| Formula | Space group | Method | Onset of direct absorption at 1 per μm [eV] | Calculated onset above band gap [eV] | Onset of direct absorption at 10 per μm [eV] | Direct absorption at 589 nm [per μm] | Efficiency of an ideal solar cell 0.5 μm thick by direct absorption [%] |
|---|---|---|---|---|---|---|---|
| In₂Sr₃Cl₈ | C2/m | r2SCAN+rVV10 shifted to the HSE06 gap | 4.66 | 0.27 | 4.93 | 0.00 | 0.0 |
| CH₇N₇O₄ | P-1 | r2SCAN+rVV10 shifted to the HSE06 gap | 3.65 | 0.03 | 4.58 | 0.00 | 0.6 |
| InMnCdCl₅ | C2/c | r2SCAN+U+rVV10 shifted to the HSE06 gap | 4.13 | 0.30 | 4.81 | 0.00 | 0.0 |
| La₂(C₃H₂O₆)₃·6H₂O | R32 | r2SCAN+rVV10 shifted to the HSE06 gap | 5.85 | 0.01 | 7.05 | 0.00 | 0.0 |